With r2SCAN, we obtain for Cs3InP2 in Ibam (remark: doubtful) a static dielectric constant of 12.4.
With PBEsol, we obtain for Ba2YAlO5 in Imma, orthorhombic a static dielectric constant of 24.4.
With PBEsol, we obtain for RbPbIrH6 in P3m1, trigonal (on the lattice of KPbIrH6) a static dielectric constant of 22.3.
Calculations on CdZn3SeTe3 in Amm2 (+1% biaxial strain in the (010) plane) with r2SCAN (remark: doubtful) yield a static dielectric constant of 10.7.
Calculations on NaCaLuH6 in P-6, hexagonal (-1.5% biaxial strain in the (0001) plane) with r2SCAN yield a static dielectric constant of 11.1.
With PBEsol, we obtain for NaLiCa2AsP in Pmm2, orthorhombic (1 + 1 superlattice) a static dielectric constant of 11.0.
With PBEsol, we obtain for In2AlP2As in P3m1, trigonal (remark: doubtful) a static dielectric constant of 13.3.
Calculations on La2C2N4ClF in Pm, monoclinic with PBEsol yield a static dielectric constant of 14.0.
Calculations on ScF3 in Pm-3m with r2SCAN yield a static dielectric constant of 7.4.
With r2SCAN, we obtain for K3YLu2Te6 in C2/m a static dielectric constant of 11.7.
With PBEsol, we obtain for Al3GaGeSb2Te in Cm, monoclinic (remark: doubtful) a static dielectric constant of 15.1.
With PBEsol, we obtain for Sc2SrSnO6 in R3, rhombohedral (on the lattice of Sc2CaSnO6) a static dielectric constant of 15.0.